Simulation summary

DFT-LDA predicts that Ir substituting for In (site 2 of 2) in γ-InSe (R3m) (1 in 14) (remark: doubtful: the moment doesn't fit the electron count, so bands are partly filled on this k-mesh) has a net spin moment of the cell of 0.792 μB and a largest spin moment on one atom of 0.367 μB.
DFT (PBEsol) gives a zirconium-for-cadmium substitution in chalcopyrite CdGeAs2 (No. 122) (1 in 8) (remark: doubtful: the moment doesn't fit the electron count, so bands are partly filled on this k-mesh) a net spin moment of the cell of 1.776 μB and a largest spin moment on one atom of 0.620 μB.